Calculated properties

r2SCAN+rVV10 predicts that the band of the Si-O stretch of OH bonded to Si (mixed with the motion of the slab's own bonds; the higher in wavenumber of 2 such; 2 modes per cell) at the reacting site after the step O-Ru(C5H5)* + HCOOH → O-Ru(O2CH)* + CpH (earlier: RuCp2 binds at O-H and loses Cp as CpH) on hydroxylated α-cristobalite SiO2(101) (single silanols, 4.9 OH/nm²) (1.6 nm² surface cell) (remark: such values missed their lab check in r2SCAN+rVV10; the product may have lower forms) has a minimum harmonic wavenumber among the band's modes of 973 1/cm and a harmonic vibrational frequency of the band's highest mode of 991 1/cm.
RPBE on r2SCAN geometries gives Re diffusion via vacancies in cubic OsAl (Pm-3m, #221) (starting from Re_Os + V_Os, lowest-energy pair with Re moved to the Al site) (remark: not checked against measurements; an upper bound; activation energies built on it missed their lab check) an activation energy for migration in three dimensions of 2.68 eV and a highest transition-state energy among the impurity hops, referenced to the ground-state impurity–vacancy complex of 2.04 eV.
DFT (r2SCAN) gives diffusion of the pair of substitutional Ta and a vacancy on Si sites along the (211) twin boundary in C11b MoSi2 (remark: not checked against measurements; may be too low, as the bulk's cell is small) a defect formation energy at the boundary minus that of the same defect in bulk MoSi2 of -3.00 eV.
r2SCAN ΔSCF gives a metal with a share of the trapped electrons at an O vacancy holding one H (charge -1; with two electrons trapped on metals) in amorphous In-Zn oxide (In:Zn = 1:5) (remark: not checked against measurements; a learned potential made the glass; without the cell's charged background, about 0.2 eV higher per unit of positive charge; most sites may ionize in a larger cell; some sites include a lasting rearrangement of the glass; most sites are probably less stable than at charge +1) a mean shift in Zn 2p core-electron binding energy (ΔCEBE) across the 4 sites whose first coordination shell is 2 O, measured from the Zn average in the defect-free film of 0.35 eV, a ΔE_B(Zn 2p) averaged over the 4 sites with a first coordination shell of 2 O and 1 H, measured from the mean Zn value in the film without defects of 0.54 eV and a mean shift in Zn 2p core-electron binding energy (ΔCEBE) across the 13 sites whose first coordination shell is 3 O, measured from the Zn average in the defect-free film of 0.00 eV.